| formula | symmetry | functional | result | experimental value |
|---|---|---|---|---|
| Ba<sub>3</sub>Fe<sub>3</sub>O<sub>7</sub> | #15 | r2SCAN | ρ 5.84 g/cm³; cohesive energy (E<sub>coh</sub>) 5.30 eV per atom | - |
| Co<sub>2</sub>SbTe | #187 | r2SCAN | maximum magnetic moment on an individual atom 1.50 μB; magnetic polarization J 0.43 T; absolute DOS spin polarization at E<sub>F</sub> 46 %; energy by which FM order is favored over the best competing order 37.7 meV per magnetic atom | - |
| Ba<sub>2</sub>O<sub>6</sub>TaTl | #225 | HSE06 | theoretical smallest direct band-gap energy E<sub>g</sub>,dir 4.19 eV | - |
| Cl<sub>8</sub>FeNb | #63 | r2SCAN+U+rVV10 | magnetic moment 0.00 μB per atom | - |
| Cl<sub>4</sub>MgMn | #10 | r2SCAN+U | formation energy from the elements -1.89 eV per atom | - |
| melilite-type Ca<sub>2</sub>Ge<sub>2</sub>O<sub>7</sub>Zn | - | r2SCAN | ρ 4.10 g/cm³; energy relative to competing phases 29 meV atom⁻¹; cohesive energy (E<sub>coh</sub>) 5.13 eV per atom | - |
| 4H-germanium | - | HSE06 | theoretical band gap 0.61 eV | - |
| C14 HfAl2 | P63/mmc | r2SCAN | ρ 7.53 g/cm³; energy relative to competing phases -50 meV atom⁻¹; cohesive energy (E<sub>coh</sub>) 5.03 eV per atom; total density of states (TDOS) at E<sub>F</sub> 0.28 per eV per atom | density 7.532 g/cm³ (X-ray) |
| K2MoO4 | I41/a | r2SCAN | formation energy from the elements -2.15 eV per atom | K2MoO4 (C2/m): formation enthalpy -1498.7 kJ/mol (298 K) |
| Ca3TeO6 | P21/c | r2SCAN | magnetic moment 0.00 μB per atom | - |
| MnFeSe2 | P42/nmc | r2SCAN+rVV10 | ρ 5.04 g/cm³; energy relative to competing phases 95 meV atom⁻¹; cohesive energy (E<sub>coh</sub>) 4.01 eV per atom | - |
| BiSb3Te6 | R3m | r2SCAN+rVV10 | formation energy from the elements -0.17 eV per atom | - |